With DD-PBE0 on HSE06 geometries, we obtain for a Tc atom occupying a Zr lattice site in monoclinic ZrO$_2$ [P2$_1$/c] (+2 charge state, S = 1/2, symmetry close to C1) a net spin on all the O atoms of 0.19 electrons, a net spin on all the Tc atoms of 0.79 electrons and a net spin on all the Zr atoms of 0.02 electrons.
Calculations on an Ir atom occupying an Al lattice site in cubic gallium aluminum arsenide Ga$_7$AlAs$_8$ [F-43m] (alloy with an ordered atomic arrangement) with G0W0@r²SCAN + r²SCAN relaxation energies (remark: spin-orbit coupling matters here, and is left out; less sure for a partly filled d or f shell; a charge may not be stable; a lower state may be missing; not converged with the cell's size; not checked against measurements) yield a transition level above valence band (+2/+1) of 0.19 eV.
With HSE06 ΔSCF, we obtain for a Si atom (bonded to 1 H at 1.50 Å and 4 O at 1.68 to 1.76 Å; bonded to the added H; 3.3 Å into the amorphous SiO2 from the interface) at interstitial H (charge -1; 4.5 Å into the amorphous SiO2 from the interface) in a stack of SiO$_2$/Si$_{0.75}$Ge$_{0.25}$(001) stack with the Si$_{0.75}$Ge$_{0.25}$ coherently strained to silicon (remark: atoms' shifts narrowly missed their lab check; one small model of the interface; the alloy is an ordered stand-in; the frozen core made Si's shifts 12% too large in test molecules) a core-level Si 2p binding-energy shift (relative to the same atom without the defect) of -2.14 eV.
Calculations on a Mn interstitial defect in zinc-blende SiGe [F-43m] (an ordered alloy, charge +2, spin 5/2, about Td symmetry, nucleus: Si with 4 Ge at 2.40 to 2.47 Å and 1 Mn at 2.51 Å, 2.51 Å from the atom with the most spin, mean of 4 alike) with PBEsol on HSE06 geometries yield a net spin on the atom (in its Voronoi cell) of 0.074 electrons.
Calculations on the reaction MoOCl$_4$(g) + 4 Al(CH$_3$)$_3$(g) → Mo(s) + 4 Al(CH$_3$)$_2$Cl(g) + CO(g) + 3 CH$_4$(g) with ωB97M(2) with measured sublimation enthalpies (remark: the same calculation in ωB97M-V missed its lab check) yield a reaction enthalpy at 298 K of -5.43 eV.
With rev-vdW-DF2, we obtain for an ordered monolayer of the amine C8H19N (R-NH2 → RNH2*, R = octyl) on bare NiAl(110) (4.33 molecules per nm², 1 per cell) (remark: not checked against measurements) a reaction energy per molecule (from the uncoated surface and the gas, negative if favourable) of -1.36 eV, a reaction energy per area (from the uncoated surface and the gas, negative if favourable) of -5.9 eV/nm² and a work function of the uncoated surface of 4.97 eV.
Calculations on P trapped at a vacancy of Al in trigonal Ni$_2$Al$_3$ intermetallic [P-3m1] (lowest-energy Al site, P coordinated by 5 Ni and 6 Al) with r²SCAN (remark: rough, from a coarse k-mesh) yield a relaxation volume of -4.0 Å³.
Calculations on Zn$_2$SnO$_4$ (P$_{4122}$) with Ge at 3.12% of the Zn positions and a dopant density of 7.7×10^20 cm^-3 (neutral dopants periodically arranged on sites of symmetry 2 with 6-fold oxygen coordination, undoped lattice constants from r2SCAN, SOC omitted) with r²SCAN (remark: the same calculation in HSE06 missed its lab check; another form is close in energy, and other methods may prefer it) yield an optical effective mass of the electrons of 0.466 m_e and a unscreened plasma energy of 2.14 eV.
Calculations on the complex formed by a Mg atom occupying a Si lattice site and a Na interstitial defect in alpha-quartz SiO$_2$ [P3$_2$21] (charge 0, spin 1/2, about C1 symmetry, nucleus: Mg with 4 O at 1.82 to 1.97 Å, part of the defect, 1.97 Å from the atom with the most spin) with PBEsol on HSE06 geometries yield a net spin on the atom (in its Voronoi cell) of -0.006 electrons.
Calculations on a gain peak (mostly the twist of NH2 bonded to Hf and Si) in the infrared difference spectrum (after less before, reacting groups only, field normal to the surface, 20 cm-1 line width) of the step N-H* + Hf(NMe2)4 → N-Hf(NMe2)3* + HNMe2 on (10-10)-oriented β-Si$_3$N$_4$ with 4.5 NH$_2$ and 4.5 NH surface species per nm² (A$_{cell}$ = 1.3 nm²) with r²SCAN+rVV10 (remark: not checked against measurements; the product may have lower forms) yield an infrared intensity gained (per cell, as that of one line of the same height) of 24 km/mol.
With HSE06, we obtain for the complex formed by a substitutional As atom and a substitutional As atom in Si-I (net spin moment: 0 μB for charge +2, 1 μB for charge +1) (remark: the pair isn't bound at some charges) a transition level above valence band (+2/+1) of 0.55 eV and a transition level below conduction band (+2/+1) of 0.59 eV.
With HISS, we obtain for an O vacancy plus N close to the interface between Al$_2$O$_3$ and the (0001) face of Al$_{0.25}$Ga$_{0.75}$N (a-Al$_2$O$_3$/Al$_{0.25}$Ga$_{0.75}$N(0001) Ga-face, interface 1, 0.8 Å into the a-Al$_2$O$_3$) (remark: one site in one model; a nearby site is lower; a lower state of another sort isn't counted; a lower structure may be missing; not checked against measurements) a passivation reaction energy (negative if exothermic) exchanging atoms with N2 molecules (Fermi level at mid-gap of Al0.25Ga0.75N) of 0.63 eV and a passivation reaction energy (negative if exothermic) from NH3, releasing 3/2 H2 (Fermi level at mid-gap of Al0.25Ga0.75N) of 1.86 eV.
With r²SCAN on PBEsol geometries, we obtain for randomly placed W atoms on Al sites in cubic Al$_3$Sc intermetallic [Pm-3m] (defect-to-lattice-site ratio 12.0:100, corresponding to 16% of the aluminum positions) a density of states at the Fermi level of 0.43 states/(eV atom).
Calculations on a surface O atom (bonded to H and 2 Al, and to Hf of the adsorbate; level with the adsorbate-free surface's top heavy atom) beside the adsorbed product of the step O-H* + O-Hf(OH)3* → (O)2Hf(OH)2* + H2O (earlier: HfCl4 binds at O-H and loses Cl as HCl, then H2O replaces the grafted group's Cl with OH, releasing HCl (three times)) on hydroxylated α-Al$_2$O$_3$ (0001) facet with bridge-bonded OH at a surface concentration of 15.3/nm² (at a coverage of 0.73/nm²) with PBEsol ΔSCF on r²SCAN+rVV10 geometries (remark: its lab check passed, but had no case like this; the product may have lower forms) yield a core-level O 1s binding energy (from the vacuum level of the adsorbate-free surface, calibrated to one measured line) of 536.40 eV and a core-level O 1s binding-energy shift (relative to the substrate's own line) of 2.06 eV.
With r²SCAN+rVV10, we obtain for the etch step (*NH)(*O)SiF2 + HF(g) + HF(g) → (*NH)SiF3 + *OH + HF(g) (HF breaking the Si-O back bond, with a second HF as the proton's relay; once the site has reacted with 1 HF) on a-Si$_2$N$_2$O with coverages of 1.7 nm⁻² for NH$_2$, 3.4 nm⁻² for OH and 3.4 nm⁻² for NH (at the Si coordinated before reaction to two F (1.58, 1.60 Å), one O (1.62 Å) and one N (1.68 Å), the 1.62 Å bond breaking, 1.18 nm² cell) (remark: its edge-sharing tetrahedra may be unusually reactive; one patch of a glass that a learned potential made; one site of one small amorphous model; the surface is metastable, as it has a lower form) a length of the new Si-F bond in the product of 1.63 Å and a length of the new O-H bond in the product of 0.99 Å.
Calculations on P on N's site at the threading mixed (a+c) dislocation in hexagonal aluminum nitride AlN [P6$_3$mc] (1/3⟨11-23⟩(1-100) slip system, dislocation line along [0001], lowest-energy core configuration found, 1 defect per 10.0 Å of dislocation length) with r²SCAN (remark: not checked against measurements) yield a transition level above the bulk valence band (+2/0, at the core) of 1.96 eV, a transition level above the bulk valence band (0/-1, at the core) of 2.61 eV, a transition level above the bulk valence band (-1/-2, at the core) of 2.91 eV and a transition level above the bulk valence band (+1/0, in the bulk) of 0.46 eV.
Calculations on a Zn atom (bonded to 4 O; 2.44 Å from the defect) at interstitial H (charge +1; as a hydroxyl; nearest metals Zn at 2.4 Å, In at 2.5 Å, Zn at 2.5 Å, In at 2.9 Å and Zn at 3.1 Å) in amorphous InZnO_x (In/Zn = 2/1) with HSE06 on r²SCAN geometries (remark: such values missed their lab check; a learned potential made the glass) yield a quadrupole coupling C_Q of ⁶⁷Zn of 16.8 MHz.
Calculations on a Cr atom occupying a Cd lattice site in zinc-blende CdTe [F-43m] with HSE06 (remark: this method missed its lab check on levels) yield an emission width at 300 K (hole capture at charge -1) of 0.21 eV.
Calculations on the complex formed by a Li atom occupying a Ga lattice site and a Si atom occupying a Ga lattice site in wurtzite GaN [P6$_3$mc] (charge 0, Cs symmetry, local vibrational mode: the 5th highest of 11, mostly of atoms other than the defect's Si and Li, in a phonon gap) with r²SCAN yield a share of the mode's kinetic energy (on the defect's Si) of 0.03 and a share of the mode's kinetic energy (on an N 1.79 Å from the defect's Si, the 3rd highest in share of 3 such) of 0.03.
With HSE06, we obtain for the complex formed by a Be atom occupying a Ga lattice site and a vacant O site in monoclinic Ga$_2$O$_3$ (charge 0, spin 1/2, on the Ga site with 4 O at a mean 1.84 Å and the O site with 3 Ga at a mean 1.91 Å, about Cs symmetry, nucleus: Ga with 6 O at 1.93 to 2.12 Å, 3.08 Å from the atom with the most spin, mean of 2 alike) (remark: this charge is never the stable one) a quadrupole coupling eQVzz/h of ⁶⁹Ga of 11.7 MHz, a field-gradient asymmetry η of 0.22, a net spin on the atom (in its Voronoi cell) of 0.003 electrons, a net s spin on the atom (in its PAW sphere) of 0.002 electrons and a net p spin on the atom (in its PAW sphere) of 0.001 electrons.
Calculations on interstitial H near the interface of Al2O3 on In-terminated InP(001) (4.4 Å into the amorphous Al2O3 from interface 1, the upper cation-terminated (001) face of InP against Al2O3, bonded to 1 O at charge +1, bonded to 2 Al at charge -1, Fermi level at the VBM of InP, against H2 molecules) with HSE06 (remark: one site in one model; not checked against measurements) yield a formation energy (charge 0) of 2.32 eV and a formation energy (charge -1) of 2.92 eV.
Calculations on CH2CHCCH adsorbed on Si/Ti-terminated C54-TiSi2(131) (axes a < b < c) with optB88-vdW//rev-vdW-DF2 (remark: the same calculation in rev-vdW-DF2 missed its lab check on binding energies) yield a harmonic free energy of adsorption at 10 Pa (200 °C) of -1.99 eV, a harmonic free energy of adsorption at 10 Pa (300 °C) of -1.68 eV and a harmonic free energy of adsorption at 10 Pa (400 °C) of -1.39 eV.
Calculations on the aqueous oxidation of the Si-C bond in Si(OH)$_2$F-CH$_2$SiH$_3$, a cluster model of SiC or SiCO, by peracetic acid (with 3 extra water molecules treated explicitly, 1 mol L⁻¹ etchant, oxidation via a multistep mechanism) with ωB97M-V/SMD//B3LYP-D4 (remark: this method missed its lab check; probably too high, as this functional overestimates saddles with a long O-O bond) yield an electronic energy of the second transition state relative to the separated reactants (C-O forms, Si-C breaks, O-O breaks and H transfer) of 82.1 kJ/mol.
Calculations on the gas-phase formation of Al(SiCl$_3$)(CH$_3$)$_2$ and SiCl$_3$CH$_3$ from Al(CH$_3$)$_3$ and Si$_2$Cl$_6$ by silylation with PBE0-D3(BJ)//ωB97X-D3(BJ) (remark: not checked against measurements) yield an activation enthalpy at 298 K (from separated reactants, singlet path) of 75.9 kJ/mol.
Calculations on an extra Ge atom in amorphous Si4O5N2 (mean over cells' lowest sites) with r²SCAN (remark: not checked against measurements; a learned potential made the glass; charge or spin leaves the guest in some cells) yield a transition level above valence band (+2/+1) of 1.53 eV and a transition level above valence band (+1/0) of 1.67 eV.
With LDA, we obtain for Si/Ti co-doped tetragonal HfO$_2$ (P42/nmc) with 6.25% Si and 6.25% Ti on the cation sites (0 GPa, Hf$_{28}$Si$_2$Ti$_2$O$_{64}$ quasirandom supercell, single configuration) (remark: not checked against measurements; the tetragonal cell is distorted, and is tetragonal only on average; the cell is held, and may deform if free) a mean optical permittivity of 5.21.
With transition-state theory on RPBE with PBEsol's prefactor, we obtain for a single Ti adatom at an A step (with a square microfacet) of Rh(111) (remark: the same calculation in r2SCAN+rVV10 missed its lab check on barriers) a rate per path of descending the step by a hop (25 °C) of 5.1 s⁻¹, a rate per path of descending the step by a hop (100 °C) of 1200 s⁻¹, a rate per path of descending the step by a hop (250 °C) of 550000 s⁻¹ and a rate per path of descending the step by a hop (400 °C) of 1.7e+07 s⁻¹.
With r²SCAN+rVV10 on rescaled rev-vdW-DF2 geometries, we obtain for F migration toward the interior of TiSi at its Si/Ti-terminated (210) facet (axes b < c < a, the most weakly bound atom of an adsorbed layer of 10.3 F atoms/nm² (10 per cell), with the others left on the surface, from its most stable site on the surface to that up to 2.15 Å deep) (remark: not checked against measurements; metastable, as a structure with a displaced host atom lies lower) an overall barrier (without zero-point energy) of 2.52 eV.
Calculations on the aqueous reaction H4F2N2Si2 (SMILES F[Si]1(F)N[SiH2]N1) + H3PO4 → SiF2(NHSiH2NH2)(OP(O)(OH)2) (1 M undissociated species in pure water, implicit solvent only) with LC-ωPBE-D3(BJ)/SMD//B3LYP-D4 (remark: checked against only a few measurements) yield a Gibbs energy of reaction at 25 °C of -116.6 kJ/mol.
Calculations on an Ni atom dissolved interstitially in amorphous GeSe (charge +3, Fermi level at the gap centre, ⟨lowest-energy site⟩ averaged over the simulation cells) with HSE06 on r²SCAN geometries (remark: not checked against measurements; a learned potential made the glass; an electronic state is unsure; charge or spin leaves the guest in some cells) yield a solution energy (against a free Ni atom) of -2.53 eV.
With LAK with a full core hole on r²SCAN geometries, we obtain for an O atom (neighbours Ga at 1.81 Å (which has 4 O), Ga at 1.89 Å (5 O), Ga at 2.03 Å (5 O); 2.26 Å from the defect) at an O vacancy (charge +2; the missing O was bonded to 3 Ga; nearest metals Ga at 2.2 Å, Ga at 2.5 Å, Ga at 2.6 Å, Ga at 3.1 Å and Zn at 3.1 Å) in amorphous GaZnO_x (Ga/Zn = 5/1) (spectral broadening 1 eV, measured ZnO peak used as the energy calibration standard) (remark: such values missed their lab check; a learned potential made the glass) an onset of the O K-edge absorption (where the cross-section reaches 0.25 Mb) of 532.25 eV, a centroid of the O K-edge absorption (over 528 to 548 eV) of 539.18 eV, a peak energy of the O K-edge absorption (1st of 3 peaks) of 534.5 eV, a peak energy of the O K-edge absorption (2nd of 3 peaks) of 540.3 eV and a peak energy of the O K-edge absorption (3rd of 3 peaks) of 545.9 eV.
With r²SCAN, we obtain for an In atom (bonded to 5 O; to 6 O without the defect; 2.88 Å from the defect) at an O vacancy (charge +2; the missing O was bonded to 2 In and 2 Zn; nearest metals Zn at 2.2 Å, Zn at 2.2 Å, Ga at 2.7 Å, In at 2.8 Å and In at 2.9 Å) in amorphous In-Ga-Zn oxide (In:Ga:Zn = 1:1:4) (remark: not checked against measurements; a learned potential made the glass; without the cell's charged background, about 0.2 eV higher per unit of positive charge; with the core hole its sign may differ) an initial-state In 1s binding-energy shift (relative to its element's mean in the defect-free film) of 0.18 eV and an initial-state In 1s binding-energy shift (relative to the same atom without the defect) of 0.37 eV.